Calculated properties

HSE gives a (110)-oriented surface of GaInSb2 [No. 26] (film 11.6 angstroms in thickness) an ionization potential of 4.87 eV.
optB88-vdW predicts that a freestanding sheet of I4InLiO12 [No. 2] (1 layer thick) has an ionization potential of 7.19 eV.
GGA-PBEsol gives a (100)-oriented surface of STe3Zn4 [No. 121] (film 14.7 angstroms in thickness) an ionization potential of 4.83 eV.
r²SCAN gives a (001)-oriented surface of Br4Cl2TeTl2 [No. 12] (film 12.1 angstroms in thickness) an ionization potential of 6.54 eV.